Pa3AsN4 (P4/mmm) (temperature: 1600) was studied in PET-MAD corrected by r2SCAN, by heating in classical dynamics, where its transition temperature T_tr for the first symmetry change of the mean structure (MD, DFT-corrected interatomic potential) equals 150 K.